DFT results

crystal  case  method  electron work function [eV]  observed
face-centered cubic iridium(1 1 0) surface  16.3 Å thick film  r²SCAN  5.0  work function = 5.42 eV (fcc, single crystal, (110) face, field emission retarding potential)
γ-titanium aluminide(1 1 0) surface  16.0 Å thick film  GGA-PBEsol  4.1  -